Computed values

We ran TASK on V_O near the a-HfO2/a-Al2O3 interface (5.0 Å into the amorphous Al2O3 from interface 1) (remark: one site in one model; a metastable level in HSE06; the defect moves or rebonds away from this site; includes a wider rearrangement of the stack; an unsure charge correction; a lower structure may be missing; the same calculation in HSE06 missed its lab check) and found that its transition level above valence band of amorphous HfO2 (+2/+1) is 4.28 eV.

We ran r2SCAN on an O vacancy near the interface of amorphous HfO2 on amorphous SiO2 (model 2) (0.3 Å into the amorphous HfO2 from interface 1) (remark: one site in one model; a metastable level in HSE06; the same calculation in HSE06 missed its lab check) and found that its transition level above valence band of amorphous HfO2 (+1/0) is 1.92 eV.

We ran HSE06 on O_i near the a-HfO2/a-InGaZn4O7 interface (1.6 Å into the amorphous HfO2 from interface 2, bonded to 1 O at charge +2, bonded to 1 Hf + 1 In + 2 Zn at charge -2) (remark: one site in one model; the defect moves or rebonds away from this site; its depth differs with its charge; this method missed its lab check) and found that its transition level above valence band of amorphous HfO2 (-1/-2) is 1.96 eV and its transition level below conduction band of amorphous HfO2 (-1/-2) is 3.60 eV.